Simulation summary

1. trigonal KO8S2Sc [P-3m1]: r2SCAN linear strain along a (%) per 1% increase in volume 0.08, % change in c per 1% change in cell volume 0.83
2. monoclinic O5Sb2 [C2/c], temp. 600 K: r2SCAN median free path ℓ of the phonons that carry heat 30 nm, median heat-carrier speed 3.2 km/s, median relaxation time of heat-carrying phonons 8.1 ps
3. Gd2S3-type O3Sc2: r2SCAN most intense Raman peak 421 cm⁻¹, area % of the strongest Raman peak 22, Raman scattering efficiency S of the strongest mode 120 ×10⁻⁹ per cm per sr, Raman efficiency summed over all modes 550 ×10⁻⁹ per cm per sr, average ion-clamped dielectric constant 5.15; vs lab value: O3Sc2 (Ia-3): electronic permittivity = 4 (from n squared)
4. monoclinic AgNa2O7P2 [C2/c], temp. 300 K: r2SCAN cutoff frequency for 50% of the phonon heat transport in 100 nm grains 50 cm⁻¹, cutoff frequency for 90% of the phonon heat transport in 100 nm grains 198 cm⁻¹